Simulation summary

r2SCAN gives Rh-site Sn at the [1-10] symmetric tilt Σ3 (111) grain boundary in CsCl-type RhAl (1 solute atom per 0.61 nm²) (remark: not checked against measurements; the solute relaxes over 1 Å off that site) a segregation energy from a substitutional site in bulk RhAl (negative if bound) (most stable site) of -2.46 eV.